{"compound": "amorphous form of InGaZnO4", "system": "Zn atom (bonded to 4 O; 2.94 Å from the defect) at interstitial H (charge -1; as a hydroxyl; nearest metals Zn at 2.3 Å, Ga at 2.3 Å, Ga at 2.5 Å, Ga at 2.6 Å and Zn at 2.9 Å)", "method": "LAK on r2SCAN geometries", "remark": "such values missed their lab check; a learned potential made the glass; it may ionize in a larger cell; metals trap two of the electrons, and in HSE06 such forms are almost never as stable as charge +1", "QCC C_Q for Zn-67 [MHz]": 14.6}